## clean Cu(111) vs. amorphous SiO₂ with 4.1 OH/nm², initial uptake of tetrakis(dimethylamido)hafnium after the inhibitor methanesulfonic acid (100 Pa; a full layer wherever it stays), 10 Pa precursor partial pressure
transition-state theory on r2SCAN+rVV10 (no better than guessing on published processes) results
remark: this method missed its lab check on sticking probabilities; first steps on ideal surfaces, not a film's selectivity; one patch of a glass that a learned potential made; the limits are for a further step that takes 1 s or no time; the slab has a lower form; this approach missed its lab check on selectivity; uptake on Cu(111) is rough; uptake on SiO2 is rough
lower bound on the base-10 logarithm of the uptake rate on Cu(111) relative to SiO₂ at 150 °C: -7.4
lower bound on the base-10 logarithm of the uptake rate on Cu(111) relative to SiO₂ at 250 °C: -6.0
log10(uptake rate on Cu(111) / uptake rate on SiO₂) at 150 °C, upper limit: 10.4
log10(uptake rate on Cu(111) / uptake rate on SiO₂) at 250 °C, upper limit: 8.4